First-principles data

With PBEsol, we obtain for the band of the bend of OH bonded to Si (the lower in wavenumber of 2 such; one mode per cell) at the reacting site after the step O-H* + O-SiMe2(NMe2)* → (O)2SiMe2* + HNMe2 (earlier: SiMe2(NMe2)2 binds at O-H and loses NMe2 as HNMe2) on amorphous SiO2 with 4.1 OH per nm² (1.5 nm² cell) (remark: not checked against measurements; one small patch, and a learned potential made the glass; the product may have lower forms; rough, from few k-points) a sum of the two in-plane components of the infrared intensity per cell of 230 km/mol. With rev-vdW-DF2, we obtain for the band of the O-H stretch of OH bonded to two Zr (the lower in wavenumber of 2 such; one mode per cell) at the reacting site after the step O-H* + MoO2Cl2 → O-MoO2Cl* + HCl on hydroxyl-covered monoclinic ZrO2(-111) with 4.5 bridged OH groups per nm² (1.3 nm² surface cell) (remark: not checked against measurements; the product may have lower forms) an IIR per cell (E ⊥ surface) of 10 km/mol. With r²SCAN+rVV10, we obtain for the band of the C-C stretch of CH bonded to two C and Hf (mixed with the bend of CH bonded to two C and Hf; the 4th highest in wavenumber of 4 such; one mode per cell) at the reacting site after the step O-H* + Hf(MeCp)2Me(OMe) → O-Hf(MeCp)2(OMe)* + CH4 on hydroxylated α-Al2O3(0001), with 15.3 bridging OH per nm² (1.4 nm² cell) (remark: not checked against measurements; the product may have lower forms) an IIR per cell (E ⊥ surface) of 0.1 km/mol. Calculations on the band of the O-H stretch of hydrogen-bonded OH bonded to two Hf (one mode per cell) at the reacting site after the step O-H* + SiMe3(NMe2) → O-SiMe3* + HNMe2 on hydroxylated (-111)-oriented monoclinic HfO2 surface with 2.3 × 10¹⁴ terminal and 2.3 × 10¹⁴ bridging OH per cm² (1.3 nm² surface cell) with rev-vdW-DF2 (remark: not checked against measurements; the product may have lower forms) yield an IIR per cell (E ⊥ surface) of 23 km/mol.